First-principles data

formula	space group	system	theory	remark	result
B2PN	Cm	-	DFT (LDA)	-	average volume per atom 8 Å^3/atom
TiMo(010) surface	Cmmm	11.7 Å slab	r2SCAN+SOC	-	density of states within about 0.2 eV of the Fermi energy 1.109 states/eV per atom
ScGa2In3N6	C2/m	-	LAK	-	theoretical bandgap energy 1.9 eV
AuCu3Sn4	C2/m	-	DFT (PBE)	-	density of states within about 0.4 eV of the Fermi energy 0.336 states/eV per atom
hcp Y	P63/mmc	neutral C interstitial, 36-atom cell	DFT (PBEsol)	-	maximum host-atom displacement 0.077 Å
Ge3Si3N8	Pm	C_N (site 3 of 8), 1 out of 16	HSE06@PBE	-	theoretical widest gap in the density of states around E_F 2.307 eV; theoretical ε(lowest unoccupied) − ε(highest occupied) 2.029 eV; net magnetic moment of the simulation cell (spin only) 1 Bohr magnetons; maximum spin magnetic moment on a single atom 0.225 Bohr magnetons
FeSb2(010) surface	Pnnm	6.5 Å slab	DFT (PBE)	-	work function Φ 4.6 eV
CoCuGe2(100) surface	Pmn21	8.7 Å slab	DFT (PBEsol)	-	density of states within about 0.2 eV of the Fermi energy 0.593 states/eV per atom
HfNiSi2	Pmn21	-	DFT (PBE)	doubtful: it includes the strain energy of another functional's geometry	E_form -0.6 eV per atom
TiVO4	P-421m	neutral vanadium-on-Ti antisite, supercell size: 24 atoms, reference: pure elements	DFT (PBEsol)	-	energy of formation 1.9 eV
IrPtO4	Cmmm	-	DFT (PBE)	-	total magnetic moment per atom 0.0 μB per atom
Ba2SnTiO6	Fm-3m	In_Sn, 1 out of 4	DFT (r2SCAN)	doubtful	net magnetic moment of the simulation cell (spin only) 0.329 Bohr magnetons; maximum spin magnetic moment on a single atom 0.029 Bohr magnetons
NiFe(10-10) surface	R-3m	4.4 Å slab	MACE-MPA-0 (machine-learned potential)	-	surface energy σ 2.1 J m-2
PdPtSn8	C222	-	PET-OMAD-S (machine-learned potential)	-	polycrystalline transverse sound velocity 1.542 km/s; Debye temperature from elastic constants 180.5 K
AgCuNiSn	Pmn21	-	DFT (PBEsol)	-	density of states within about 0.2 eV of the Fermi energy 0.423 states/eV per atom
MgZn5O6	P31m	-	MACE-MPA-0+D3(BJ) (machine-learned potential)	-	K_0 139 GPa
LaYO3	P3m1	(11-20) surface, 5.7 Å film	PBE0@PBE	-	E_vac − E_VBM 5.4 eV
Ta2TiC3	I4/mmm	Zr_Ti, 1 out of 5	DFT (PBEsol)	-	substitution energy 0.3 eV
W3MoN4	P3m1	v_W⁰ (site 3 of 3), 32-atom host supercell	DFT (PBE)	-	density of states within about 0.4 eV of the Fermi energy 0.605 states/eV per atom
NbP(110) surface	I41md	4.7 Å slab	TPSS	-	work function Φ 4.6 eV
Li2Mg	Cmcm	Pb substituting for Mg, 1 in 12	PBE+D3(BJ)	-	density of states within about 0.4 eV of the Fermi energy 0.448 states/eV per atom
InGa2N3	P3m1	Pb substituting for In (site 1 of 2), 1 in 6	HSE03	-	theoretical widest gap in the density of states around E_F 0.923 eV; theoretical ε(lowest unoccupied) − ε(highest occupied) 0.000 eV
Hf3CN2	P6322	-	DFT (PBEsol)	-	density of states within about 0.4 eV of the Fermi energy 0.274 states/eV per atom
α-Sn	Fd-3m	-	MS2	-	density of states within about 0.4 eV of the Fermi energy 0.087 states/eV per atom
BaSeS3	P21/m	-	PBEsol+D3	-	theoretical bandgap energy 0.7 eV
BaNCSCl(010) surface	P21/m	6.9 Å slab	DFT (r2SCAN)	-	electron affinity 1.3 eV
MoSSe	Cm	Br substituting for S (site 1 of 4), 25% Br	PBE+D3(BJ)	doubtful	net magnetic moment of the simulation cell (spin only) 0.429 Bohr magnetons; maximum spin magnetic moment on a single atom 0.270 Bohr magnetons
TaNbC2(11-20) surface	P-6m2	7.4 Å slab	DFT (PBEsol)	-	D(E_F) 0.507 states/eV per atom
CdZnSeTe(11-20) surface	R3m	8.8 Å slab	HSE06@PBE	-	E_vac − E_VBM 6.0 eV
In2AlGaN4	P3m1	-	GFN1-xTB (tight binding)	-	average volume per atom 15 Å^3/atom
GaAlAs2	P3m1	-	HSE06@PBE	-	theoretical bandgap energy 1.4 eV
Nb6AlSn	Pm-3	-	PET-OMat-S (machine-learned potential)	-	average volume per atom 18 Å^3/atom